Calculated properties

transition-state theory on r2SCAN+rVV10 predicts that the reaction Ti-O + NH3 → Ti-NH2 + H-O of one molecule with one Ti-O bond in amorphous SrTiO3 (at one 1.92 Å bond picked as typical, with the attacked Ti bonded to 5 O, and the leaving O to 3 Ti and 2 Sr at angles of 84°, 92°, 102° and 114° to the bond) (remark: not checked against measurements; a learned potential made the glass; other bonds change too; may be several orders of magnitude too high; the search is unsure in glasses with a metal; includes the molecule's move from another atom, where it may react more easily; the attacked bond doesn't fully break; no tunnelling or back reaction) has a log10 of the rate constant in s⁻¹ (once the molecule is beside the bond, 25 °C) of -4.1.

PBE0-D3(BJ)/SMD//B3LYP-D4 predicts that the cleavage of the Si–O bond by HF in water for the Si(OH)F2-OSiH3 cluster model of SiO2 (associative attack at 1 molar etchant, with 4 more water molecules included explicitly) (remark: this method missed its lab check) has a Gibbs energy of the reactant complex relative to the separated reactants (25 °C) of 15.7 kJ/mol, a Gibbs energy of the first transition state relative to the separated reactants (Si-F forms and H transfer, 25 °C) of 41.6 kJ/mol, a Gibbs energy of the intermediate relative to the separated reactants (adduct, 25 °C) of 7.0 kJ/mol, a Gibbs energy of the second transition state relative to the separated reactants (Si-O breaks and H transfer, 25 °C) of 38.4 kJ/mol and a Gibbs energy of the product complex relative to the separated reactants (25 °C) of 18.6 kJ/mol.

transition-state theory on r2SCAN+rVV10 predicts that the reaction Se-Se + HCl → Se-Cl + H-Se of one molecule with one Se-Se bond in amorphous phase of GeSe2 (at a representative 2.35 Å bond whose attacked Se binds 1 Se and 1 Ge and whose leaving Se binds 1 Se and 1 Ge at 99° to the bond) (remark: not checked against measurements; a learned potential made the glass; other bonds change too; rough, as the saddle's unstable mode wasn't resolved; no tunnelling or back reaction) has a log10 of the prefactor in s⁻¹ (including the zero-point term, 900 °C) of 12.0.

HSE06 on r2SCAN geometries gives an O atom (bonded to 1 In, 1 Ga and 3 Zn at 1.88 to 2.38 Å) in a-InGaZnO (In:Ga:Zn = 2:1:3) (sample 7, generated by quenching, no defect introduced) (remark: such values missed their lab check; a learned potential made the glass) a quadrupole coupling C_Q of ¹⁷O of -1.16 MHz.

rev-vdW-DF2 gives the band of the antisymmetric Hf-O stretch of O bonded to three Hf and Mo (mixed with the Hf-O stretch of O bonded to Hf and Mo; Mo-O stretch of O bonded to three Hf and Mo; one mode per cell) at the reacting site after the step O-H* + MoO2Cl2 → O-MoO2Cl* + HCl on hydroxylated (-111)-oriented monoclinic HfO2 surface with 2.3 × 10¹⁴ terminal and 2.3 × 10¹⁴ bridging OH per cm² (computational cell 1.3 nm² in area) (remark: the product may have lower forms) a mean length of the stretching bonds of 2.169 Å.

transition-state theory on ωB97M-V//r2SCAN+rVV10 predicts that the reaction H2(g) + C2H5* → H* + C2H6(g) (exchange with a surface group; the molecule's H atom bonds to the surface group's C atom, and the rest of the molecule stays on the surface) at a surface Al atom on otherwise bare AlN(10-10) (neighbouring N site occupied by H, cell area 1.23 nm²) (remark: not checked against measurements) has a log10 of the rate of crossing the barrier in s⁻¹ (from the gas at 1 Torr, per free site, 1100 °C) of 0.3, a log10 of the rate of crossing the barrier in s⁻¹ (from the gas at 1 Torr, per free site, 1350 °C) of 0.8 and a log10 of the rate of crossing the barrier in s⁻¹ (from the gas at 1 Torr, per free site, 1600 °C) of 1.2.

r²SCAN predicts that Al diffusion along the Σ11 (113)[1-10] symmetric tilt grain boundary in fcc Rh (remark: this method missed its lab check) has an energy of the substitutional Al above the most stable state of Al there of 0.00 eV, an energy of the pair of substitutional Al and a vacancy on Rh sites above the most stable state of Al there of 1.48 eV and an energy of the Al interstitial or interstitialcy above the most stable state of Al there of 2.48 eV.

r²SCAN gives the complex formed by a substitutional sulfur impurity at the arsenic site and the gallium vacancy (SAs–VGa) in CuAu-type In0.5Ga0.5As (net charge -2 e, In/Ga ordering on alternate (001) planes, unlike the near-random real alloy) (remark: such values missed their lab check, which had only other elements; one k-point can split like atoms by about 0.3 eV) an initial-state Ga 2p binding-energy shift from the perfect crystal (one atom 3.1 Å from the defect's centre) of -0.21 eV, an initial-state In 3d binding-energy shift from the perfect crystal (mean over 2 atoms 3.2 Å from the defect's centre) of -0.05 eV, an initial-state In 3d binding-energy shift from the perfect crystal (mean over 2 atoms 4.2 Å from the defect's centre) of -0.52 eV, an initial-state Ga 2p binding-energy shift from the perfect crystal (mean over 2 atoms 4.3 Å from the defect's centre) of -0.62 eV, an initial-state In 3d binding-energy shift from the perfect crystal (mean over 2 atoms 4.4 Å from the defect's centre) of -0.54 eV and an initial-state In 3d binding-energy shift from the perfect crystal (mean over 2 atoms 5.2 Å from the defect's centre) of -0.55 eV.

r2SCAN-D4//rev-vdW-DF2 predicts that the sublimation Ga2(C6H14NO)2(Me)4(s) → Ga2(C6H14NO)2(Me)4(g) (C6H14NO has SMILES CC(C)N([O-])C(C)C) (hypothetical P-1 molecular crystal with the packing of its Al counterpart, primitive cell with Z = 1) (remark: the same calculation in rev-vdW-DF2 missed its lab check on differences between like compounds) has a static sublimation energy (no vibrations) of 115.0 kJ/mol, a sublimation enthalpy at 298 K of 112.0 kJ/mol and a D4 dispersion part of the static sublimation energy of 81.8 kJ/mol.

rev-vdW-DF2 gives the band of the scissor of CH2 bonded to C and O (one mode per cell) at the reacting site after the step O-H* + SiMe3(OEt) → O-SiMe2(OEt)* + CH4 on Q³ α-cristobalite SiO2(101) surface (4.9 SiOH nm⁻²) (computational cell 1.6 nm² in area) (remark: not checked against measurements; the product may have lower forms) an infrared intensity (per cell, field normal to the surface) of 1.0 km/mol.

r2SCAN+rVV10 predicts that P21/c ZrO2 with 6.25% of the cations replaced by Sr and 12.5% by Nb (fully relaxed Zr26Nb4Sr2O64 supercell, one special quasi-random structure) (remark: not checked against measurements) has a mean optical permittivity of 5.01.

RPBE ΔSCF on r2SCAN+rVV10 geometries gives a surface Cu atom (bonded to 9 Cu, and to C of the adsorbate; 0.1 Å above the adsorbate-free surface's top heavy atom; one of 6 alike) beside the adsorbed product of the step W(CO)5* → W(CO)4* + CO* (earlier: W(CO)6 dissociates at its bond to CO) on clean Cu(111) surface (adsorbed at an areal density of 1.14/nm²) (remark: its lab check passed, but had no case like this; the product may have lower forms) a core-level Cu 2p3/2 binding energy (from the Fermi level, calibrated to one measured line) of 932.98 eV and a core-level Cu 2p3/2 binding-energy shift (relative to the substrate's own line) of 0.16 eV.

r2SCAN+rVV10 gives wurtzite GaN with 4.17% Ca and 4.17% Ge on the cation sublattice (fully relaxed, single Ga44Ca2Ge2N48 SQS, single domain) (remark: not checked against measurements) an elastic constant C11 of 341 GPa, an elastic constant C12 of 133 GPa, an elastic constant C13 of 102 GPa, an elastic constant C33 of 371 GPa and an elastic constant C44 of 90 GPa.

r2SCAN+rVV10 predicts that zinc-blende-type ZnO alloyed with Na and In at cation fractions of 16.7% and 16.7%, respectively (fully relaxed Zn32Na8In8O48 supercell, one special quasi-random structure) has an effective coordination number of Zn of 3.9, a mean bond length of Zn of 1.967 Å, an effective coordination number of In of 4.0, a mean bond length of In of 2.064 Å, an effective coordination number of Na of 4.0 and a mean bond length of Na of 2.214 Å.

DD-r2SCAN predicts that a substitutional iron impurity at the germanium site (FeGe) in rutile GeO2 (P4_2/mnm, #136) (most favourable atomic arrangement for each defect charge) (remark: the supercell may bias an open shell's anisotropy; not checked against measurements) has a lowest principal value of the elastic dipole (positive if it expands the crystal) (charge -1, Fermi level at the valence band top) of 4.9 eV, a middle principal value of the elastic dipole (positive if it expands the crystal) (charge -1, Fermi level at the valence band top) of 10.5 eV and a highest principal value of the elastic dipole (positive if it expands the crystal) (charge -1, Fermi level at the valence band top) of 11.1 eV.

PBEsol at r2SCAN's lattice predicts that the complex formed by a substitutional boron impurity at the gallium site and the nitrogen vacancy (BGa–VN) in wurtzite GaN (q = +3, point group Cs) has a mean distance from B to 3 N neighbours (for the defect's B) of 1.526 Å.